DFT results

| crystal | symmetry | case | theory | heat of formation [eV per atom] |
|---|---|---|---|---|
| Zr5Os | Pmmn, no. 59 | - | r2SCAN+rVV10 | -0.17 |
| Hf2BeZnB | Amm2 | - | r²SCAN | -0.50 |
| Y2Os2I | P-6m2 | - | r2SCAN+rVV10 | -0.59 |
| HP-LaPdSn | - | - | GGA-PBE | -0.94 |
| ScTc2Al | Fm-3m, no. 225 | - | r²SCAN | -0.15 |
| LiNiB | Cmcm, no. 63 | no spin | r²SCAN | -0.14 |
| RuGe | Pm-3m, no. 221 | - | r²SCAN | -0.21 |
| Ba2NiSi | Pmmn, no. 59 | - | r²SCAN | -0.33 |
| MgS2 | P-421m, no. 113 | - | r²SCAN | -0.92 |
| ZnGeSe2 | P3m1, no. 156 | - | r2SCAN+rVV10 | -0.45 |
| Mg2Ag2Al | I4mm, no. 107 | - | r²SCAN | -0.12 |
| Cs2LuF5 | Amm2, no. 38 | - | r²SCAN | -3.65 |
| AuCrSe2 | R-3m | - | r2SCAN+rVV10 | -0.53 |
| SrFe2P2 | I4/mmm | - | r2SCAN+rVV10 | -0.80 |
| CdGeP2S6 | R3, no. 146 | - | r2SCAN+D4 | -0.34 |
| CaSnS2 | I41/amd | - | r2SCAN+rVV10 | -1.44 |
| Nb2InC MAX phase | P63/mmc | - | r²SCAN | -0.53 |
| Si2PF11 | P3m1, no. 156 | - | r2SCAN+rVV10 | -3.14 |
| Heusler ScNi2Al | - | - | GGA-PBE | -0.63 |
| Cs2ZrO3 | Cmcm, no. 63 | - | HSE | -2.49 |
| PbTaS2 | P63/mmc | - | r2SCAN+rVV10 | -1.02 |
| CaCuP | P63/mmc, no. 194 | - | r²SCAN | -1.00 |
| KZn4AsTe3 | P63mc, no. 186 | - | r²SCAN | -0.48 |
| CsAgF3 | I4/mcm | - | r²SCAN | -2.09 |
| NaBaPtH5 | Imm2 | - | r²SCAN | -0.55 |
| YPaPoO6 | C2/m, no. 12 | - | r²SCAN | -3.01 |
| KTaN2 | Cm, no. 8 | - | r²SCAN | -1.02 |
| KMgN | P4/nmm, no. 129 | - | HSE | -0.19 |
| filled skutterudite BaIr4As12 | - | - | r²SCAN | -0.54 |
| RbPt4Si3 | P4/mmm, no. 123 | - | r²SCAN | -0.59 |
| double perovskite Ba2ScNbO6 | Fm-3m | - | r2SCAN+rVV10 | -3.50 |
| CsMoO2(AsO4) | Fddd, no. 70 | - | r²SCAN | -1.89 |